{"compound": "Al", "space_group": "Fm-3m, No. 225", "system": "open step along [11-2] on the (111) surface, unreconstructed monatomic step, vicinal (132) surface, terrace width 5.7 Å, Al atom with coordination number 8 (cutoff 3.41 Å)", "method": "DFT (PBEsol)", "z − z_bulk (z along the outward normal of the vicinal surface) [Å]": -0.03, "average change from bulk in the lengths of bonds to neighboring atoms [%]": -0.7}
{"compound": "an isolated pair of neutral Zn and Hf atoms", "system": "lowest electronic state found, the interaction energy over the bare nuclei's repulsion", "method": "scalar-relativistic r2SCAN", "remark": "not checked against measurements; lacks spin-orbit coupling, which matters here", "screening function at an interatomic distance of 1.6 Å": 0.000605, "screening function at an interatomic distance of 1.8 Å": 0.000303, "screening function at an interatomic distance of 2 Å": 0.000138, "screening function at an interatomic distance of 2.2 Å": 3.97e-05, "screening function at an interatomic distance of 2.4 Å": -1.13e-05, "screening function at an interatomic distance of 2.6 Å": -3.41e-05}
{"compound": "rutile TiO2", "space_group": "P42/mnm", "system": "Ag on Ti's site, net spin 0 μB at charge -1 and 1 μB at charge -2, in a metastable form at charge -2", "method": "HISS + one-dimensional multiphonon theory with HSE06 coupling", "remark": "the spin is unsure; a lower electronic state was found; depends on the cell's size; depends on where the coupling is taken; such values missed their lab check badly, and real capture can be far faster", "direct multiphonon electron capture cross-section at 300 K, charge state -1 [cm²]": 1e-19}
{"compound": "clean Rh(111)", "system": "surface Rh atom (bonded to 9 Rh, and to Mo of the adsorbate; 0.1 Å above the adsorbate-free surface's top heavy atom) beside the adsorbed product of the step MoO2Cl2 → MoO2Cl* + Cl*, θ = 1.01 nm⁻²", "method": "RPBE ΔSCF on r2SCAN+rVV10 geometries", "remark": "its lab check passed, but had no case like this; the product may have lower forms", "Rh 3d5/2 BE (vs. E_F, one-point calibration to experiment) [eV]": 307.12, "Rh 3d5/2 relative binding energy (substrate line set to zero) [eV]": -0.10}